Within r2SCAN+rVV10, CaSnSeS [Pmm2] is found to have a barycentre of the filled part of the S 3p band referenced to the valence band edge E$_{v}$ of -3.85 eV.
Within r2SCAN+rVV10, Rb$_{2}$YbMgAs$_{2}$ [P$\bar{4}$m2] is found to have a barycentre of the filled part of the As 4s band referenced to the valence band edge E$_{v}$ of -10.82 eV, an occupation n_4p per As atom of 4.4 and a barycentre of the filled part of the As 4p band referenced to the valence band edge E$_{v}$ of -2.71 eV.
Within r2SCAN+rVV10, TlZnBr$_{3}$ [P1] is found to have a barycentre of the filled part of the Br 4p band referenced to the valence band edge E$_{v}$ of -1.56 eV.
Within r2SCAN+rVV10, KAuThSe$_{3}$ [Cmcm] is found to have a barycentre of the filled part of the Th 5f band referenced to the valence band edge E$_{v}$ of -1.28 eV, an occupation n_4p per Se atom of 4.6 and a barycentre of the filled part of the Se 4p band referenced to the valence band edge E$_{v}$ of -2.28 eV.
Within r2SCAN+U, NaAg2CeCl6 [P21/c] is found to have a barycentre of the filled part of the Cl 3p band referenced to the valence band edge E$_{v}$ of -3.16 eV.
Within r2SCAN+rVV10, Rb$_{2}$CaPaS$_{4}$ [P2/m] is found to have a barycentre of the filled part of the S 3p band referenced to the valence band edge E$_{v}$ of -3.23 eV.
Within r2SCAN+rVV10, RbNaTl$_{2}$Br$_{8}$ [I$\bar{4}$] is found to have a barycentre of the filled part of the Br 4p band referenced to the valence band edge E$_{v}$ of -1.14 eV.
AgMnScBr$_{6}$ [P$\bar{3}$1c] was studied in r2SCAN+U+rVV10, where its barycentre of the filled part of the Br 4p band referenced to the valence band edge E$_{v}$ equals -2.35 eV.
Within r2SCAN+rVV10, Ca2LaCuSe4 [Cmcm] is found to have a barycentre of the filled part of the Se 4p band referenced to the valence band edge E$_{v}$ of -2.54 eV.
RbAlTe$_{2}$ [I4/mcm] was studied in r2SCAN+rVV10, where its barycentre of the filled part of the Te 5p band referenced to the valence band edge E$_{v}$ equals -1.54 eV.
Within r2SCAN, SrLuCuS$_{3}$ [Cmcm] is found to have a barycentre of the filled part of the S 3p band referenced to the valence band edge E$_{v}$ of -3.09 eV.
CuAlSeS [Cc] was studied in r2SCAN, where its barycentre of the filled part of the S 3p band referenced to the valence band edge E$_{v}$ equals -4.44 eV.
AgPbInCl$_{6}$ [P$\bar{3}$1c] was studied in r2SCAN+rVV10, where its barycentre of the filled part of the In 5s band referenced to the valence band edge E$_{v}$ equals -7.32 eV, its occupation n_5p per In atom equals 1.4, its occupation n_3p per Cl atom equals 5.5 and its barycentre of the filled part of the Cl 3p band referenced to the valence band edge E$_{v}$ equals -2.70 eV.
FrCuThTe$_{3}$ [Cmcm] was studied in r2SCAN+rVV10, where its barycentre of the filled part of the Te 5s band referenced to the valence band edge E$_{v}$ equals -10.54 eV, its occupation n_5p per Te atom equals 4.6 and its barycentre of the filled part of the Te 5p band referenced to the valence band edge E$_{v}$ equals -2.07 eV.
Within r2SCAN+rVV10, Tl4ZnCl6 [Cc] is found to have a barycentre of the filled part of the Cl 3p band referenced to the valence band edge E$_{v}$ of -1.85 eV.
Ba4GeAs4 [P-43n] was studied in r2SCAN+rVV10, where its barycentre of the filled part of the As 4s band referenced to the valence band edge E$_{v}$ equals -9.40 eV, its occupation n_4p per As atom equals 4.5 and its barycentre of the filled part of the As 4p band referenced to the valence band edge E$_{v}$ equals -1.25 eV.